Relaxed structures from a DFT study of these cases:
- a Si dangling bond (backed by three Si, a centre of the Pb family) with B in place of the Si near the interface of SiO2 on Si0.75Ge0.25(110) strained to Si
- a Si dangling bond (backed by three Si, a centre of the Pb family) near the interface of SiO2 on Si0.75Ge0.25(110) strained to Si

They can include metastable forms and reference structures, such as a clean host or a free molecule. Learned potentials proposed many of the starting structures, and made any amorphous part.

A periodic cell (BGe24H5O73Si127, charge -2), relaxed in r2SCAN:
230
Lattice="10.8886 0 0 0 11.5491 0 -0.1192 0.8476 31.2664" pbc="T T T"
Si 1.521 4.108 0.558
Si 1.633 0.103 0.667
Si 7.909 2.152 0.653
Si 2.847 6.107 0.709
Si 7.942 6.076 0.653
Si 1.615 8.13 0.726
Si 2.876 2.142 0.777
Si 8.07 9.924 0.842
Si 6.61 0.195 0.854
Si 6.661 4.129 0.851
Si 6.689 8.041 0.864
B 2.466 9.893 1.081
Si -0.003 4.112 2.448
Si 0.027 0.279 2.473
Si 9.489 2.176 2.455
Si 9.488 6.03 2.465
Ge 0.029 7.953 2.544
Si 3.827 9.911 2.512
Si 9.549 9.918 2.639
Si 4.024 6.048 2.723
Si 5.277 0.202 2.752
Si 4.033 2.175 2.784
Ge 5.385 4.117 2.827
Ge 5.315 8.045 2.775
Si 1.228 0.241 4.522
Si 8.131 2.176 4.451
Si 1.274 4.152 4.478
Si 8.169 6.058 4.481
Si 6.737 0.273 4.584
Ge 2.59 2.182 4.638
Si 2.646 6.05 4.603
Si 1.285 7.958 4.597
Si 6.774 7.959 4.642
Ge 2.67 9.893 4.598
Ge 8.162 9.901 4.599
Si 6.85 4.127 4.666
Si 10.845 0.237 6.492
Ge 9.451 2.157 6.463
Ge 10.844 4.151 6.478
Si 4.069 6.041 6.499
Si 9.477 6.095 6.452
Si 10.852 7.98 6.537
Si 5.445 0.253 6.553
Ge 4.062 2.205 6.578
Si 5.456 4.143 6.554
Si 5.417 7.974 6.564
Si 4.068 9.901 6.566
Si 9.496 9.889 6.577
Ge 8.112 6.066 8.418
Ge 1.333 0.262 8.461
Si 6.779 0.264 8.479
Si 2.687 2.219 8.522
Si 8.118 2.186 8.462
Si 1.317 4.108 8.465
Si 6.767 4.102 8.484
Ge 2.705 6.051 8.47
Si 1.324 8 8.466
Si 6.732 8.012 8.512
Si 2.734 9.874 8.5
Si 8.137 9.899 8.498
Si 9.487 2.187 10.388
Si -0.018 4.085 10.404
Si 4.074 6.09 10.429
Ge 9.543 6.068 10.392
Si 0.017 8.027 10.427
Si 9.509 9.903 10.406
Si -0.034 11.819 10.434
Ge 5.397 11.81 10.435
Si 4.003 2.199 10.455
Ge 5.409 4.122 10.452
Si 5.423 7.994 10.472
Si 4.019 9.86 10.46
Si 8.13 2.192 12.318
Si 1.318 4.105 12.343
Si 2.679 2.189 12.392
Si 6.779 4.097 12.407
Ge 2.679 6.07 12.355
Ge 8.132 6.059 12.381
Si 1.306 8.027 12.401
Si 6.734 7.996 12.431
Si 2.716 9.896 12.424
Ge 8.158 9.902 12.385
Si 1.348 11.803 12.355
Si 6.766 11.84 12.398
Ge 9.529 2.221 14.246
Si 4.063 2.179 14.302
Si 5.431 4.081 14.332
Si 0.012 4.16 14.29
Ge 4.106 6.077 14.332
Si 9.534 6.07 14.301
Si -0.028 7.988 14.347
Ge 0.024 11.782 14.349
Si 5.422 11.83 14.332
Si 5.428 8.047 14.401
Si 4.029 9.931 14.411
Si 9.486 9.873 14.378
Si 1.461 4.107 16.15
Ge 8.09 6.064 16.201
Si 2.783 2.175 16.262
Ge 8.212 2.2 16.27
Si 6.752 4.1 16.266
Si 2.733 6.043 16.27
Si 8.085 9.918 16.269
Si 6.757 11.832 16.264
Si 1.357 11.854 16.339
Ge 1.312 7.985 16.361
Si 6.699 8.03 16.396
Si 2.721 9.933 16.401
Si 0.198 4.201 18.07
Si 9.528 5.945 18.058
Si 4.119 2.187 18.213
Si 9.678 2.335 18.18
Si 5.451 4.114 18.232
Si 4.044 5.999 18.205
Si 9.42 9.98 18.172
Si 5.456 11.798 18.218
Si 10.674 7.982 18.253
Si -0.024 11.821 18.263
Si 5.303 7.955 18.364
Si 4.002 9.979 18.399
H 3.199 2.18 19.393
O 8.64 2.755 19.401
O 8.616 5.509 19.375
O 1.058 4.351 19.494
O 6.394 4.113 19.601
O 3.128 5.996 19.58
O 8.541 10.119 19.574
O 0.867 11.595 19.638
O 6.435 11.742 19.552
O 6.114 7.679 19.804
O 3.148 10.284 19.801
Si 7.973 4.132 19.94
Si 1.924 5.353 20.431
Si 0.284 7.935 20.529
Si 7.435 10.871 20.47
Si 1.779 10.659 20.595
O 1.025 6.563 21.017
O 1.076 9.267 21.019
H 9.854 7.962 21.193
Si 6.125 8.198 21.327
O 6.667 9.723 21.32
O 8.268 4.13 21.508
O 8.093 11.904 21.529
O 2.511 4.527 21.682
O 4.644 8.229 22.003
O 1.96 11.478 21.971
O 6.997 7.219 22.307
O 3.11 2.118 22.602
O 4.969 3.994 22.585
Si 3.371 3.707 22.746
Si 7.716 0.844 23.022
O 6.621 2.024 23.028
Si 8.738 4.608 22.955
O 9.201 6.167 23.02
Si 2.097 0.995 23.173
O 9.981 3.729 23.465
Si 8.117 7.282 23.495
Si 6.097 3.429 23.617
Si 4.463 8.351 23.608
O 0.725 1.708 23.662
O 8.435 8.876 23.659
O 9.05 1.287 23.79
O 7.385 4.388 23.843
O 7.035 11.175 23.805
O 3.225 9.301 23.976
Si 10.225 2.305 24.203
O 4.133 6.878 24.217
O 2.949 4.08 24.275
O 5.839 8.933 24.251
Si 7.248 9.717 24.421
O 2.704 11.792 24.477
O 0.808 10.084 24.837
H 0.387 9.225 24.91
Si 2.408 10.278 24.981
O 5.349 3.29 25.056
O 7.848 6.859 25.058
Si 3.902 3.822 25.571
O 10.131 2.553 25.806
Si 3.621 6.72 25.752
O 2.016 6.981 25.834
O 7.627 9.91 25.977
O 10.302 7.182 26.138
O 4.015 5.257 26.318
Si 8.824 6.494 26.308
O 9.097 4.899 26.361
O 3.262 2.71 26.526
O 2.896 10.033 26.506
H 6.749 12.245 26.533
O 4.388 7.863 26.581
Si 0.825 7.016 26.932
Si 9.472 3.449 26.988
Si 6.823 10.871 27.028
O 5.345 10.278 27.192
Si 4.096 9.289 27.299
O 8.127 2.812 27.633
O 8.134 7.056 27.65
O 1.365 1.358 27.782
O 0.895 5.687 27.809
Si 2.66 2.294 27.959
O 1.061 8.225 27.951
O 10.476 3.575 28.252
O 7.546 10.821 28.465
O 9.913 12.013 28.609
O 2.196 3.635 28.744
O 3.752 1.476 28.826
Si 0.807 4.458 28.838
O 3.859 8.906 28.849
O 9.768 9.411 28.761
O 7.361 4.963 28.906
O 1.225 10.605 28.938
Si 7.439 3.364 29.003
Si 7.41 6.562 29.01
Si 0.609 12.095 28.96
O 5.92 2.84 29.072
O 5.905 7.162 29.082
Si 0.459 9.195 29.082
Si 8.993 10.783 29.145
Si 4.802 2.044 29.924
Si 4.761 8.014 29.871
O 8.294 2.927 30.316
O 8.301 6.982 30.304
O 0.801 1.18 30.429
O 0.571 4.918 30.363
O 0.632 8.68 30.587
O 3.777 7.01 30.67
O 8.874 10.878 30.741
O 5.532 0.873 30.756
O 5.527 9.037 30.849
O 3.996 3.022 30.923
H 5.563 5.022 31.001

A periodic cell (BGe24H5O73Si127, charge -1, net moment 1 μB), relaxed in r2SCAN:
230
Lattice="10.8886 0 0 0 11.5491 0 -0.1192 0.8476 31.2664" pbc="T T T"
Si 1.528 4.113 0.549
Si 7.92 2.153 0.648
Si 7.952 6.084 0.649
Si 1.639 0.109 0.657
Si 2.852 6.113 0.701
Si 1.619 8.132 0.719
Si 2.884 2.146 0.77
Si 6.675 4.133 0.849
Si 8.078 9.929 0.838
Si 6.618 0.199 0.855
Si 6.695 8.046 0.863
B 2.487 9.896 1.054
Si 0.006 4.119 2.442
Si 0.038 0.286 2.477
Si 9.504 2.181 2.451
Si 9.501 6.038 2.463
Si 3.829 9.915 2.529
Ge 0.042 7.958 2.554
Si 9.557 9.924 2.639
Si 4.029 6.053 2.719
Si 5.281 0.206 2.754
Si 4.039 2.18 2.78
Ge 5.389 4.123 2.819
Ge 5.322 8.05 2.776
Si 8.137 2.179 4.444
Si 1.23 0.254 4.533
Si 1.278 4.159 4.476
Si 8.177 6.059 4.474
Si 6.743 0.274 4.584
Ge 2.598 2.191 4.634
Si 2.653 6.053 4.601
Si 1.292 7.959 4.609
Si 6.785 7.963 4.641
Ge 2.664 9.903 4.608
Ge 8.169 9.906 4.596
Si 6.854 4.128 4.656
Si 9.479 6.097 6.449
Si 10.843 0.242 6.498
Si 5.445 0.256 6.549
Ge 9.448 2.16 6.461
Si 5.46 4.143 6.549
Ge 10.845 4.15 6.473
Si 4.071 6.043 6.498
Si 10.854 7.983 6.545
Ge 4.063 2.207 6.579
Si 5.422 7.975 6.561
Si 4.069 9.9 6.557
Si 9.497 9.89 6.575
Ge 8.114 6.063 8.414
Ge 1.333 0.266 8.463
Si 6.78 0.268 8.478
Si 2.689 2.222 8.521
Si 8.118 2.189 8.458
Si 1.316 4.107 8.464
Si 6.766 4.102 8.485
Ge 2.704 6.048 8.465
Si 1.326 7.997 8.473
Si 6.738 8.006 8.515
Si 2.73 9.873 8.495
Si 8.135 9.899 8.494
Si 9.48 2.188 10.387
Si -0.02 4.087 10.402
Si 4.065 6.085 10.423
Ge 9.534 6.063 10.391
Si 0.01 8.02 10.43
Si 9.505 9.901 10.41
Si -0.041 11.821 10.433
Ge 5.396 11.816 10.436
Si 4 2.204 10.458
Ge 5.409 4.125 10.453
Si 5.42 7.988 10.472
Si 4.024 9.863 10.466
Si 8.127 2.193 12.318
Si 1.311 4.103 12.348
Si 2.673 2.189 12.394
Si 6.774 4.096 12.41
Ge 2.671 6.066 12.35
Ge 8.13 6.054 12.382
Si 1.301 8.022 12.407
Si 6.736 7.993 12.431
Si 2.703 9.902 12.42
Ge 8.155 9.901 12.385
Si 1.337 11.807 12.356
Si 6.766 11.836 12.396
Si 4.051 2.174 14.305
Ge 9.514 2.219 14.251
Si 5.422 4.075 14.333
Si 0.004 4.154 14.298
Ge 4.094 6.069 14.332
Si 9.523 6.065 14.31
Ge 0.012 11.783 14.348
Si 5.415 11.828 14.324
Si -0.033 7.982 14.357
Si 5.423 8.035 14.395
Si 4.027 9.922 14.393
Si 9.479 9.868 14.376
Si 1.452 4.102 16.16
Ge 8.077 6.056 16.207
Si 2.776 2.171 16.266
Ge 8.2 2.197 16.274
Si 6.736 4.094 16.273
Si 2.728 6.037 16.27
Si 8.077 9.911 16.267
Si 6.752 11.83 16.259
Si 1.35 11.851 16.339
Ge 1.303 7.975 16.367
Si 6.689 8.022 16.392
Si 2.71 9.925 16.385
Si 0.188 4.198 18.08
Si 9.515 5.943 18.066
Si 4.111 2.182 18.22
Si 9.664 2.329 18.185
Si 5.441 4.112 18.247
Si 4.033 5.995 18.211
Si 9.41 9.975 18.176
Si 5.454 11.8 18.219
Si 10.664 7.978 18.259
Si -0.034 11.816 18.266
Si 5.293 7.949 18.374
Si 4.002 9.977 18.39
H 3.188 2.169 19.397
O 8.624 2.753 19.397
O 8.601 5.507 19.376
O 1.044 4.343 19.502
O 6.437 11.742 19.545
O 6.384 4.111 19.611
O 3.098 6 19.568
O 8.532 10.116 19.573
O 0.855 11.589 19.637
O 6.113 7.679 19.803
O 3.131 10.282 19.773
Si 7.964 4.129 19.951
Si 1.911 5.347 20.44
Si 0.279 7.933 20.54
Si 7.43 10.872 20.475
Si 1.775 10.658 20.594
O 1.008 6.555 21.022
O 1.081 9.261 21.015
H 9.845 7.971 21.192
Si 6.123 8.195 21.332
O 6.655 9.725 21.314
O 8.276 4.125 21.511
O 8.09 11.906 21.526
O 2.517 4.526 21.68
O 4.641 8.221 22
O 1.97 11.479 21.961
O 7.003 7.219 22.302
O 3.114 2.117 22.596
O 4.972 3.996 22.585
Si 3.375 3.706 22.75
Si 7.717 0.846 23.023
O 6.624 2.027 23.026
Si 8.743 4.608 22.961
O 9.204 6.169 23.015
Si 2.102 0.994 23.171
O 9.988 3.73 23.466
Si 8.121 7.283 23.496
Si 6.1 3.431 23.619
Si 4.462 8.348 23.609
O 0.728 1.705 23.653
O 8.436 8.878 23.655
O 9.055 1.288 23.785
O 7.388 4.39 23.843
O 7.037 11.175 23.801
O 3.225 9.299 23.972
Si 10.23 2.304 24.201
O 4.137 6.876 24.218
O 5.841 8.932 24.243
O 2.951 4.077 24.277
Si 7.249 9.718 24.42
O 2.707 11.789 24.471
O 0.808 10.086 24.831
H 0.379 9.234 24.931
Si 2.407 10.275 24.979
O 5.353 3.291 25.057
O 7.855 6.86 25.057
Si 3.906 3.822 25.574
O 10.138 2.549 25.804
Si 3.627 6.722 25.756
O 2.023 6.989 25.838
O 7.624 9.91 25.977
O 10.309 7.184 26.14
O 4.017 5.257 26.321
Si 8.832 6.493 26.306
O 9.106 4.899 26.358
O 3.268 2.71 26.531
O 2.893 10.027 26.504
H 6.756 12.25 26.531
O 4.397 7.865 26.583
Si 0.832 7.015 26.934
Si 9.48 3.449 26.985
Si 6.822 10.875 27.025
O 5.342 10.288 27.189
Si 4.098 9.291 27.296
O 8.133 2.814 27.631
O 8.143 7.054 27.649
O 1.372 1.354 27.783
O 0.906 5.682 27.804
Si 2.665 2.292 27.961
O 1.062 8.218 27.963
O 10.481 3.573 28.252
O 7.543 10.822 28.465
O 9.914 12.015 28.605
O 3.756 1.475 28.833
O 2.2 3.629 28.752
Si 0.813 4.456 28.834
O 3.866 8.911 28.85
O 9.766 9.411 28.762
O 7.366 4.964 28.916
O 1.224 10.603 28.947
Si 7.448 3.365 29
Si 7.42 6.564 29.009
Si 0.61 12.095 28.958
O 5.931 2.835 29.076
O 5.918 7.171 29.089
Si 0.455 9.194 29.084
Si 8.992 10.786 29.139
Si 4.808 2.044 29.924
Si 4.769 8.02 29.869
O 8.303 2.927 30.316
O 8.311 6.985 30.306
O 0.797 1.183 30.428
O 0.576 4.921 30.36
O 0.622 8.684 30.595
O 3.788 7.013 30.671
O 8.879 10.884 30.738
O 5.531 0.874 30.768
O 4.009 3.027 30.925
O 5.524 9.043 30.859
H 5.579 5.027 30.999

A periodic cell (BGe24H5O73Si127, charge +1, net moment 1 μB), relaxed in r2SCAN:
230
Lattice="10.8886 0 0 0 11.5491 0 -0.1192 0.8476 31.2664" pbc="T T T"
Si 1.515 4.111 0.517
Si 1.629 0.14 0.632
Si 7.928 2.143 0.624
Si 7.955 6.088 0.625
Si 2.865 6.088 0.681
Si 1.598 8.092 0.697
Si 6.608 0.196 0.843
Si 2.898 2.165 0.751
Si 6.688 4.131 0.833
Si 6.684 8.049 0.845
Si 8.073 9.929 0.814
B 2.418 9.89 1.123
Si 9.518 2.179 2.423
Si 0.018 4.116 2.426
Si 9.512 6.041 2.435
Si 0.046 0.265 2.503
Ge 0.044 7.975 2.582
Si 3.836 9.915 2.575
Si 9.537 9.925 2.631
Si 5.282 0.219 2.75
Si 4.024 6.051 2.712
Si 4.032 2.19 2.775
Ge 5.4 4.12 2.8
Ge 5.329 8.031 2.773
Si 8.154 2.168 4.423
Si 1.27 4.163 4.469
Si 8.19 6.062 4.459
Si 1.232 0.272 4.553
Si 6.743 0.278 4.581
Ge 2.606 2.198 4.638
Si 6.865 4.132 4.638
Si 2.661 6.042 4.599
Si 1.293 7.949 4.627
Si 6.784 7.965 4.643
Ge 2.641 9.899 4.643
Ge 8.168 9.903 4.598
Si 9.474 6.1 6.445
Si 10.841 0.241 6.511
Si 5.454 0.259 6.549
Ge 9.441 2.168 6.457
Si 5.475 4.141 6.54
Ge 10.847 4.145 6.47
Si 4.072 6.042 6.499
Ge 4.068 2.216 6.581
Si 5.43 7.965 6.565
Si 10.851 7.978 6.556
Si 4.082 9.904 6.561
Si 9.494 9.894 6.578
Ge 8.12 6.058 8.415
Ge 1.331 0.276 8.472
Si 6.779 0.273 8.483
Si 2.694 2.223 8.524
Si 8.121 2.187 8.459
Si 1.312 4.113 8.464
Si 6.765 4.107 8.486
Ge 2.709 6.044 8.466
Si 1.326 8.001 8.481
Si 6.739 8.011 8.522
Si 2.729 9.874 8.494
Si 8.139 9.897 8.499
Si 9.479 2.193 10.389
Si -0.017 4.084 10.405
Si 4.063 6.09 10.429
Ge 9.532 6.069 10.397
Si 0.013 8.017 10.438
Si 9.502 9.906 10.419
Si -0.038 11.819 10.443
Ge 5.399 11.815 10.442
Si 3.999 2.21 10.464
Ge 5.412 4.123 10.457
Si 5.422 7.984 10.476
Si 4.022 9.871 10.468
Si 8.129 2.193 12.322
Si 2.676 2.189 12.4
Si 1.31 4.109 12.351
Si 6.772 4.103 12.417
Ge 2.674 6.064 12.357
Ge 8.13 6.054 12.386
Si 1.3 8.025 12.416
Si 6.734 8 12.437
Si 2.703 9.901 12.424
Ge 8.155 9.901 12.392
Si 1.334 11.814 12.367
Si 6.764 11.844 12.404
Si 4.049 2.179 14.313
Ge 9.51 2.226 14.258
Si 5.422 4.075 14.341
Si 0.004 4.155 14.301
Ge 4.093 6.073 14.34
Si 9.52 6.071 14.315
Si 5.414 11.828 14.331
Si -0.032 7.983 14.364
Si 5.424 8.035 14.401
Si 4.025 9.926 14.398
Si 9.478 9.874 14.385
Ge 0.012 11.785 14.359
Si 1.449 4.107 16.163
Ge 8.076 6.058 16.208
Si 2.774 2.173 16.274
Ge 8.198 2.198 16.28
Si 6.733 4.099 16.281
Si 2.724 6.04 16.274
Si 8.076 9.913 16.273
Si 6.75 11.834 16.264
Si 1.348 11.856 16.347
Ge 1.299 7.98 16.377
Si 6.688 8.025 16.397
Si 2.708 9.927 16.387
Si 0.187 4.201 18.088
Si 9.514 5.948 18.071
Si 4.107 2.185 18.229
Si 9.662 2.333 18.194
Si 4.028 6 18.218
Si 9.409 9.976 18.186
Si 5.452 11.803 18.226
Si 5.436 4.114 18.258
Si 10.663 7.98 18.268
Si -0.036 11.817 18.278
Si 5.29 7.951 18.38
Si 4.001 9.979 18.395
H 3.176 2.166 19.398
O 8.611 2.759 19.389
O 8.589 5.512 19.367
O 1.046 4.347 19.501
O 6.442 11.746 19.539
O 6.378 4.117 19.617
O 3.087 6.013 19.564
O 8.525 10.113 19.572
O 0.856 11.59 19.64
O 6.112 7.685 19.801
O 3.124 10.277 19.767
Si 7.959 4.136 19.957
Si 1.911 5.35 20.448
Si 7.428 10.875 20.48
Si 0.277 7.934 20.555
Si 1.776 10.659 20.602
O 1.002 6.554 21.029
O 1.079 9.264 21.021
H 9.835 7.974 21.19
Si 6.118 8.2 21.334
O 6.646 9.731 21.312
O 8.289 4.132 21.509
O 8.093 11.91 21.522
O 2.525 4.526 21.677
O 4.634 8.224 21.995
O 1.983 11.481 21.962
O 7 7.224 22.298
O 3.129 2.119 22.595
O 4.98 4.006 22.587
Si 3.385 3.709 22.749
Si 7.723 0.855 23.021
O 6.63 2.035 23.021
Si 8.752 4.616 22.962
O 9.206 6.179 23.015
Si 2.115 0.999 23.17
O 10 3.742 23.465
Si 8.118 7.289 23.491
O 0.741 1.712 23.646
Si 6.109 3.438 23.618
Si 4.457 8.353 23.603
O 8.431 8.883 23.658
O 9.065 1.296 23.774
O 7.398 4.394 23.843
O 7.045 11.186 23.804
O 3.211 9.293 23.971
Si 10.242 2.309 24.187
O 4.146 6.88 24.219
O 5.832 8.947 24.237
O 2.957 4.08 24.275
Si 7.243 9.726 24.417
O 2.713 11.792 24.475
H 0.38 9.233 24.819
O 0.799 10.095 24.835
Si 2.4 10.278 24.971
O 5.362 3.298 25.059
O 7.847 6.863 25.053
Si 3.915 3.829 25.568
O 10.149 2.548 25.796
Si 3.633 6.724 25.752
O 2.029 6.997 25.834
O 7.604 9.914 25.981
O 10.308 7.184 26.133
O 4.018 5.261 26.325
Si 8.832 6.494 26.289
O 9.104 4.9 26.353
O 3.278 2.716 26.533
O 2.881 10.03 26.503
H 6.73 12.259 26.529
O 4.397 7.865 26.592
Si 0.832 7.016 26.917
Si 9.482 3.448 26.963
Si 6.803 10.884 27.019
O 5.328 10.295 27.218
Si 4.086 9.294 27.289
O 8.134 2.816 27.617
O 8.146 7.049 27.641
O 1.376 1.345 27.778
O 0.912 5.682 27.794
Si 2.665 2.292 27.949
O 1.054 8.21 27.967
O 10.475 3.569 28.243
O 7.529 10.841 28.465
O 9.912 12.018 28.597
O 3.744 1.471 28.839
O 2.191 3.616 28.763
Si 0.808 4.453 28.81
O 9.751 9.413 28.759
O 7.363 4.963 28.937
O 3.846 8.908 28.85
Si 0.604 12.09 28.94
Si 7.456 3.362 28.982
Si 7.425 6.564 28.992
O 1.217 10.598 28.98
O 5.944 2.819 29.082
O 5.927 7.178 29.096
Si 0.438 9.188 29.069
Si 8.981 10.793 29.121
Si 4.761 8.018 29.848
Si 4.808 2.04 29.909
O 8.312 2.918 30.304
O 0.564 4.92 30.345
O 8.316 6.995 30.295
O 0.787 1.18 30.423
O 0.597 8.674 30.593
O 3.788 6.999 30.659
O 8.879 10.895 30.729
O 5.497 0.863 30.781
O 4.02 3.033 30.92
O 5.483 9.043 30.872
H 5.589 5.019 30.987

A periodic cell (BGe24H5O73Si127, charge +2), relaxed in r2SCAN:
230
Lattice="10.8886 0 0 0 11.5491 0 -0.1192 0.8476 31.2664" pbc="T T T"
Si 1.515 4.11 0.504
Si 1.625 0.137 0.621
Si 7.929 2.14 0.614
Si 7.956 6.088 0.617
Si 2.898 2.16 0.74
Si 2.869 6.084 0.669
Si 1.599 8.089 0.686
Si 6.606 0.197 0.836
Si 6.686 4.132 0.824
Si 6.682 8.051 0.838
Si 8.077 9.928 0.805
B 2.417 9.888 1.12
Si 9.515 2.18 2.416
Si 0.021 4.112 2.417
Si 9.513 6.042 2.429
Si 0.048 0.262 2.497
Ge 0.049 7.972 2.576
Si 3.835 9.914 2.573
Si 9.537 9.926 2.626
Si 5.283 0.215 2.744
Si 4.025 6.051 2.704
Si 4.028 2.191 2.768
Ge 5.404 4.114 2.793
Ge 5.335 8.027 2.772
Si 8.154 2.163 4.414
Si 1.229 0.272 4.548
Si 1.269 4.164 4.46
Si 8.195 6.057 4.453
Si 6.741 0.278 4.577
Ge 2.609 2.192 4.636
Si 6.864 4.133 4.635
Si 2.665 6.037 4.591
Si 1.292 7.949 4.623
Si 6.785 7.965 4.642
Ge 2.645 9.893 4.639
Ge 8.171 9.899 4.594
Ge 9.439 2.168 6.45
Si 9.474 6.1 6.441
Si 10.844 0.234 6.508
Si 5.456 0.255 6.547
Si 5.476 4.138 6.537
Ge 10.851 4.137 6.465
Si 4.07 6.043 6.496
Ge 4.067 2.217 6.579
Si 5.431 7.96 6.564
Si 10.855 7.972 6.553
Si 4.081 9.905 6.561
Si 9.493 9.894 6.576
Ge 8.124 6.052 8.41
Ge 1.329 0.279 8.472
Si 6.778 0.274 8.482
Si 2.698 2.218 8.524
Si 8.126 2.182 8.456
Si 1.311 4.115 8.463
Si 6.764 4.108 8.484
Ge 2.711 6.04 8.464
Si 1.324 8.002 8.483
Si 6.738 8.013 8.521
Si 2.731 9.87 8.494
Si 8.142 9.892 8.499
Si 9.477 2.195 10.389
Si -0.015 4.08 10.404
Si 4.061 6.092 10.429
Ge 9.529 6.071 10.398
Si 0.014 8.014 10.44
Si 9.499 9.909 10.423
Si -0.036 11.815 10.446
Ge 5.403 11.81 10.444
Si 3.998 2.212 10.466
Ge 5.416 4.118 10.456
Si 5.425 7.98 10.477
Si 4.018 9.875 10.472
Si 8.13 2.191 12.322
Si 2.679 2.185 12.404
Si 1.309 4.112 12.352
Si 6.769 4.107 12.421
Ge 2.677 6.06 12.358
Ge 8.13 6.052 12.385
Si 1.299 8.027 12.42
Si 6.731 8.004 12.44
Si 2.704 9.898 12.431
Ge 8.155 9.899 12.397
Si 1.331 11.817 12.372
Si 6.76 11.849 12.41
Si 4.045 2.183 14.32
Ge 9.505 2.231 14.262
Si 5.423 4.073 14.347
Si 0.005 4.153 14.303
Ge 4.09 6.076 14.345
Si 9.516 6.074 14.319
Si 5.414 11.825 14.339
Si -0.031 7.981 14.368
Si 5.426 8.032 14.405
Si 4.022 9.928 14.406
Si 9.475 9.878 14.392
Ge 0.012 11.784 14.367
Si 1.444 4.111 16.168
Ge 8.074 6.056 16.21
Si 2.773 2.175 16.283
Ge 8.198 2.198 16.285
Si 6.727 4.102 16.289
Si 2.722 6.04 16.277
Si 8.076 9.911 16.279
Si 6.747 11.838 16.271
Ge 1.293 7.984 16.386
Si 6.684 8.028 16.404
Si 2.706 9.928 16.393
Si 1.345 11.86 16.354
Si 0.184 4.203 18.098
Si 9.509 5.952 18.077
Si 4.102 2.186 18.24
Si 9.657 2.336 18.203
Si 4.022 6.004 18.226
Si 9.406 9.978 18.196
Si 5.45 11.804 18.235
Si 5.43 4.116 18.27
Si 10.661 7.98 18.278
Si -0.038 11.818 18.287
Si 5.289 7.953 18.388
Si 3.997 9.981 18.403
H 3.167 2.162 19.404
O 8.596 2.762 19.384
O 8.579 5.514 19.364
O 1.044 4.351 19.505
O 6.446 11.749 19.539
O 6.371 4.124 19.626
O 3.075 6.022 19.563
O 8.521 10.112 19.576
O 0.856 11.592 19.643
O 6.114 7.69 19.801
O 3.118 10.276 19.769
Si 7.953 4.139 19.965
Si 1.908 5.353 20.457
Si 7.427 10.879 20.488
Si 0.271 7.937 20.571
Si 1.774 10.662 20.612
O 0.994 6.554 21.035
O 1.073 9.267 21.025
H 9.825 7.979 21.193
Si 6.119 8.201 21.339
O 6.64 9.735 21.312
O 8.299 4.133 21.511
O 8.095 11.915 21.523
O 2.531 4.528 21.677
O 4.633 8.22 21.994
O 1.986 11.486 21.965
O 7.007 7.226 22.293
O 3.135 2.122 22.593
O 4.985 4.009 22.588
Si 3.391 3.71 22.752
Si 7.727 0.858 23.025
O 6.635 2.039 23.022
Si 8.759 4.619 22.967
O 9.211 6.182 23.013
Si 2.122 1.004 23.175
O 10.007 3.745 23.468
Si 8.122 7.292 23.49
O 0.748 1.717 23.648
Si 6.113 3.441 23.621
Si 4.459 8.353 23.604
O 8.435 8.886 23.655
O 9.071 1.298 23.772
O 7.403 4.398 23.844
O 7.049 11.188 23.803
O 3.214 9.294 23.971
Si 10.248 2.311 24.188
O 4.151 6.88 24.22
O 5.836 8.947 24.231
O 2.96 4.081 24.277
Si 7.247 9.727 24.416
O 2.719 11.793 24.477
H 0.375 9.241 24.815
O 0.799 10.101 24.826
Si 2.399 10.279 24.968
O 5.366 3.3 25.061
O 7.849 6.865 25.051
Si 3.919 3.831 25.57
O 10.153 2.547 25.796
Si 3.637 6.724 25.752
O 2.033 6.998 25.831
O 7.606 9.913 25.981
O 10.311 7.183 26.129
O 4.021 5.262 26.329
Si 8.835 6.494 26.284
O 9.106 4.901 26.351
O 3.28 2.719 26.536
O 2.873 10.027 26.503
H 6.738 12.261 26.533
O 4.4 7.867 26.594
Si 0.835 7.012 26.911
Si 9.483 3.448 26.958
Si 6.802 10.883 27.016
O 5.323 10.301 27.21
Si 4.084 9.298 27.283
O 8.132 2.818 27.612
O 8.152 7.049 27.639
O 1.377 1.34 27.775
O 0.919 5.675 27.785
Si 2.664 2.289 27.946
O 1.053 8.201 27.969
O 10.472 3.566 28.244
O 7.522 10.831 28.468
O 9.908 12.012 28.589
O 3.742 1.468 28.84
O 2.188 3.607 28.771
Si 0.807 4.449 28.802
O 3.847 8.915 28.848
O 9.747 9.407 28.762
O 7.367 4.965 28.949
Si 0.6 12.085 28.931
Si 7.458 3.364 28.976
Si 7.429 6.566 28.987
O 1.213 10.593 28.982
O 5.946 2.822 29.084
O 5.932 7.182 29.097
Si 0.435 9.183 29.063
Si 8.977 10.789 29.113
Si 4.762 8.021 29.839
Si 4.81 2.037 29.902
O 8.313 2.915 30.3
O 0.562 4.921 30.339
O 8.318 7.002 30.293
O 0.78 1.173 30.419
O 0.595 8.668 30.591
O 3.789 6.998 30.651
O 8.88 10.899 30.725
O 5.498 0.858 30.776
O 4.027 3.028 30.923
O 5.476 9.041 30.875
H 5.581 5.018 30.986
